Y5TeS5 (C2/m) by r2SCAN => atomic volume 25 Å³/atom
Cr3AlC2 (P-6m2) by r2SCAN => atomic volume 11 Å³/atom